Simulation summary

PET-MAD-S 1.6 (machine-learned potential) gives WSe3 (P6/mmm) an arithmetic mean of the Voigt and Reuss shear moduli of 25.22 GPa, a Young's modulus E in the Hill approximation of 67.62 GPa, a c11 of 138.0 GPa, a c12 of 41.56 GPa, a c13 of 24.31 GPa and a c33 of 180.6 GPa.
GW (G0W0 from PBE) predicts that ScGaN2 (R-3m, rhombohedral) (same cell size and shape as ScInN2) has a computed minimum direct band gap of 2.823 eV.
MACE-MPA-0 (machine-learned potential) predicts that lanthanum yttrium oxide (P3m1, trigonal) has a ΔHf of -3.60 eV atom⁻¹.
DFT-LDA gives Tl3ClBr2 (P-6m2, hexagonal) a ΔHf of -1.02 eV atom⁻¹.
GGA-PBEsol predicts that Ba3LaPb2 (Immm, orthorhombic) has an incompressibility of 25 GPa.
EAM (force field) predicts that W7Mo (C2/m, monoclinic) ((001)-plane biaxial strain: +2.4%) has a strain energy of 29.83 meV atom⁻¹ and a ⟨σ∥⟩ (tension positive) of 12.16 GPa.
DFT-LDA predicts that Ge2Cr2O5 (P-3m1, trigonal) has a net magnetic moment μ of 0.52 μB per atom.
RPBE gives LiSrTiH6 (F-43m) (-1% uniaxial strain along [111]) a net magnetic moment μ of 0.11 μB per atom.
PET-MAD-S 1.6 (machine-learned potential) gives LiSn2As2 (R-3m, rhombohedral) a frequency of the lowest Γ-point optical mode (negative values denote imaginary frequencies) of 36.45 cm^-1.
GGA-PBE gives CaZn3O4 (Pm, monoclinic) a mean Ca-site bond distance (CN = 4) of 2.206 Å.
DFT-LDA gives a nanosheet of vanadium disulfide (uniaxially strained by +0.75% along a shortest lattice vector) a density of states N(E) averaged over approximately EF ± 0.2 eV of 0.943 states/eV per atom, a spin polarisation of the electronic states near the Fermi level of -4.53 % and a maximum atom-resolved spin moment of 0.128 μB.
CHGNet 0.3.0 (machine-learned potential) gives HfWO5 (Pm, monoclinic) ((100)-plane biaxial strain: +3%) a strain energy of 20.60 meV atom⁻¹ and a ⟨σ∥⟩ (tension positive) of 7.111 GPa.